We ran transition-state theory on r²SCAN+rVV10 on the reaction HfCl4 → HfCl3* + Cl* at a full inhibitor layer of 3-hexyne (bound by hexyne → C6H9* + ½ H2; 3.4 per nm²), less one molecule per cell, on bare W(110) (1.48 nm² cell, gas at 10 Pa) (remark: not checked against measurements; from a constrained structure, not a true saddle; the top may be a constrained point on the way into the layer; with estimated vibrations) and found that its activation energy for reaction out of the adsorbed state from the Arrhenius equation at 250 °C is 0.15 eV, its log10 of the attempt frequency for reaction from the adsorbed state in s⁻¹ at 250 °C is 12.1, its lg(k/s⁻¹) for the reaction starting from the adsorbed state, 250 °C is 10.7, its decadic logarithm of the reverse reaction rate constant, k in s⁻¹, at 250 °C is -2.3 and its log10 γ (γ = reaction probability per collision) at 250 °C is -1.0.
When the reaction Si-H* + aniline → Si-NHPh* + H2 on alpha-cristobalite SiO$_{2}$(101) with 4.9 surface Si-H sites/nm² (1.63 nm² supercell, gas pressure 10 Pa) is calculated with transition-state theory on HSE06-D3(BJ)//r²SCAN+rVV10 (remark: r2SCAN+rVV10 missed its lab check on sticking probabilities), the activation energy for reaction out of the adsorbed state from the Arrhenius equation at 250 °C is 1.81 eV, the lg(k/s⁻¹) for the reaction starting from the adsorbed state, 250 °C is -5.5, the decadic logarithm of the reverse reaction rate constant, k in s⁻¹, at 250 °C is -12.0 and the log10 γ (γ = reaction probability per collision) at 250 °C is -17.8.
We ran transition-state theory on rev-vdW-DF2//r²SCAN+rVV10 on the reaction Ru(cymene)(chd) → C16H21Ru* + H* (by C-H scission; Ru(cymene)(chd) = (1,3-cyclohexadiene)(p-cymene)ruthenium) at a full inhibitor layer of acetylacetone (enol) (bound by Hacac → C5H7O2* + ½ H2; 2.5 per nm²) on Ru(0001) (clean surface) (1.57 nm² supercell, gas pressure 10 Pa) (remark: not checked against measurements; the inhibitors move aside, over an unknown barrier; with estimated vibrations) and found that its activation energy for reaction out of the adsorbed state from the Arrhenius equation at 250 °C is 1.78 eV, its lg(k/s⁻¹) for the reaction starting from the adsorbed state, 250 °C is -4.8 and its log10 γ (γ = reaction probability per collision) at 250 °C is -16.2.
We ran transition-state theory on r²SCAN+rVV10 on the reaction [C2F3O2]* + Ru(tmm)(CO)3 → [C2F3O2]Ru(tmm)(CO)2* + CO (Ru(tmm)(CO)3 = tricarbonyl(trimethylenemethane)ruthenium) at a full inhibitor layer of CF3COOH (bound by CF3COOH + NH2* → C2O2F3* + NH3; 3.4 per nm²) on amorphous Si$_{3}$N$_{4}$, surface groups: 4.3 NH$_{2}$/nm² + 4.3 NH/nm² (1.16 nm² supercell, gas pressure 10 Pa) (remark: not checked against measurements; an unconfirmed saddle; its edge-sharing tetrahedra may be unusually reactive; one patch of a glass that a learned potential made; the slab has a lower form; with estimated vibrations) and found that its activation energy for reaction out of the adsorbed state from the Arrhenius equation at 250 °C is 1.79 eV, its log10 of the attempt frequency for reaction from the adsorbed state in s⁻¹ at 250 °C is 13.5, its lg(k/s⁻¹) for the reaction starting from the adsorbed state, 250 °C is -3.8, its decadic logarithm of the reverse reaction rate constant, k in s⁻¹, at 250 °C is 10.6 and its log10 γ (γ = reaction probability per collision) at 250 °C is -16.6.
We ran transition-state theory on HSE06-D3(BJ)//r²SCAN+rVV10 on the reaction O-H* + MoO2Cl2 → O-MoO2Cl* + HCl at a full inhibitor layer of pivalic acid (bound by tBuCOOH + OH* → C5H9O2* + H2O; 3.6 per nm²) on amorphous Al$_{2}$O$_{3}$ with 7.2 OH/nm² (1.11 nm² supercell, gas pressure 10 Pa) (remark: not checked against measurements; a higher saddle may lie on the way; from a constrained structure, not a true saddle; one patch of a glass that a learned potential made; the slab has a lower form; the true top may be higher; with estimated vibrations) and found that its activation energy for reaction out of the adsorbed state from the Arrhenius equation at 400 °C is 2.79 eV, its lg(k/s⁻¹) for the reaction starting from the adsorbed state, 400 °C is -8.6 and its log10 γ (γ = reaction probability per collision) at 400 °C is -23.2.
We ran transition-state theory on optB88-vdW//r²SCAN+rVV10 on the reaction Ru(tmm)(CO)3 → C7H5O3Ru* + H* (by C-H scission; Ru(tmm)(CO)3 = tricarbonyl(trimethylenemethane)ruthenium) at a full inhibitor layer of trimethoxy(propyl)silane (bound by Si(nPr)(OMe)3 → SiC5H13O2* + CH2O* + ½ H2; 2.0 per nm²) on Mo(110) (clean surface) (1.54 nm² supercell, gas pressure 10 Pa) (remark: not checked against measurements; an unconfirmed saddle; with estimated vibrations) and found that its activation energy for reaction out of the adsorbed state from the Arrhenius equation at 250 °C is 0.84 eV, its lg(k/s⁻¹) for the reaction starting from the adsorbed state, 250 °C is 2.5, its decadic logarithm of the reverse reaction rate constant, k in s⁻¹, at 250 °C is 6.7 and its log10 γ (γ = reaction probability per collision) at 250 °C is -8.0.
We ran transition-state theory on r²SCAN+rVV10 on the reaction Mo(C6H6)2 → C12H11Mo* + H* (by C-H scission, on the surface's metal atoms) at a full inhibitor layer of aniline (bound by aniline → C6H6N* + ½ H2; 4.5 per nm²) on clean (100) surface of TiN (1.78 nm² supercell, gas pressure 10 Pa) (remark: not checked against measurements; a spectator ligand has slipped on or left its metal; with estimated vibrations) and found that its activation energy for reaction out of the adsorbed state from the Arrhenius equation at 250 °C is 4.04 eV, its log10 of the attempt frequency for reaction from the adsorbed state in s⁻¹ at 250 °C is 12.7 and its lg(k/s⁻¹) for the reaction starting from the adsorbed state, 250 °C is -26.2.
When the reaction [C4H9S]* + HfCp(NMe2)3 → NMe2* + [C4H9S]Hf(C5H5)(NMe2)2 (HfCp(NMe2)3 = (cyclopentadienyl)tris(dimethylamido)hafnium) at a full inhibitor layer of butanethiol (bound by BuSH + OH* → C4H9S* + H2O; 3.3 per nm²) on amorphous HfO$_{2}$ with 6.7 OH/nm² (1.19 nm² supercell, gas pressure 10 Pa) is calculated with transition-state theory on optB88-vdW//r²SCAN+rVV10 (remark: not checked against measurements; from a constrained structure, not a true saddle; one patch of a glass that a learned potential made; with estimated vibrations), the activation energy for reaction out of the adsorbed state from the Arrhenius equation at 250 °C is 1.40 eV, the lg(k/s⁻¹) for the reaction starting from the adsorbed state, 250 °C is -1.8, the decadic logarithm of the reverse reaction rate constant, k in s⁻¹, at 250 °C is 4.1 and the log10 γ (γ = reaction probability per collision) at 250 °C is -11.5.